First-principles data

lanthanum-doped wurtzite Al₀.₆₇Sc₀.₃₃N (8.33% of cation sites), (0001) film, 0% biaxial strain, one Al₂₈Sc₁₆La₄N₄₈ SQS by DFT (r2SCAN) (remark: not checked against measurements) -> a 3.334 Å, cell length c 5.114 Å
a random fcc Ag0.917Al0.083 alloy by DFT (r2SCAN) -> a 4.089 Å, average bond length between silver atoms 2.898 Å, average silver-aluminum bond length 2.858 Å, average bond length between aluminum atoms 2.915 Å
RuSi (Pm-3m) by RPBE -> lattice constant a 2.948 Å [experiment: a = 2.9 Å (α, CsCl type)]
ZrO₂ in the polar orthorhombic Pca2_1 structure with Ta replacing 12.5% of the cations and 3.12% of the cation sites left empty for charge compensation, fully relaxed, single Zr₂₇Ta₄O₆₄ SQS by DFT (r2SCAN) (remark: not checked against measurements) -> a 5.271 Å, lattice parameter b 5.044 Å, cell length c 5.081 Å
Ru2Al3 (I4/mmm) by DFT-PBEsol -> lattice constant a 3.0726 Å, cell length c 14.2563 Å
Zn-Nb co-doped wurtzite GaN with 16.7% Zn and 8.33% Nb on the cation sites, fully relaxed, single Ga₃₆Zn₈Nb₄N₄₈ SQS by DFT-PBEsol (remark: not checked against measurements) -> a 3.217 Å, cell length c 5.210 Å
wurtzite ZnO with Mg on 50% of the cation sites, (0001) film at 0% biaxial strain, one quasi-random Zn24Mg24O48 cell by DFT (r2SCAN) (remark: not checked against measurements) -> a 3.254 Å, cell length c 5.150 Å
rutile TiO₂/GeO₂ (001) superlattice, 1 and 1 cation planes in turn, stress-free, space group Cmmm, the ideal rutile cell's axes a ≤ b by DFT (LDA) (remark: not checked against measurements) -> lattice constant a 4.495 Å, b 4.495 Å, unit-cell dimension c 2.871 Å, volume per formula unit 29.00 Å3, max(abs(α − 90°), abs(β − 90°), abs(γ − 90°)) 0.2 deg
polar Pca2₁ phase of HfO₂ with 6.25 cat.% Ce, (001) film, +1% biaxial strain, one Hf₃₀Ce₂O₆₄ SQS by DFT-PBEsol (remark: not checked against measurements) -> a 5.300 Å, lattice parameter b 5.096 Å, cell length c 5.038 Å
TiO₂ (anatase, 8 f.u. cell, 1 Zr in place of Ti), relaxed to zero stress, P-42m symmetry, referred to the ideal anatase cell with a ≤ b by DFT (LDA) (remark: not checked against measurements) -> lattice constant a 3.768 Å, b 3.768 Å, unit-cell dimension c 9.634 Å, volume per formula unit 34.20 Å3
polar Pca2₁ phase of HfO₂ with 50 cat.% Zr, fully relaxed, single Hf₁₆Zr₁₆O₆₄ SQS by DFT (LDA) -> a 5.198 Å, lattice parameter b 4.997 Å, cell length c 5.014 Å
polar orthorhombic (Pca21) Hf0.5Zr0.5O2 with Ga on 18.8% of the cation sites and compensating vacancies on 4.69% of the O sites, stress-free, one quasi-random Hf13Zr13Ga6O61 cell by DFT-PBEsol (remark: not checked against measurements) -> a 5.211 Å, lattice parameter b 5.008 Å, cell length c 5.054 Å